According to CCSD(T)-corrected RPA+rSE//r2SCAN+rVV10, H2O adsorbed on low-cristobalite SiO2(101) with a surface F density of 4.9 nm⁻² (molecularly adsorbed at 0.61 per nm²) (remark: not checked against measurements) has an E_slab+ads − E_slab − E_ads,free of -0.28 eV.